r2SCAN predicts that Zr7P4O8 (space group P-1) (+1% uniaxial strain along [010]) has an energy relative to the unstrained cell of 0.488 meV/atom and a uniaxial stress, positive in tension of 1.042 GPa.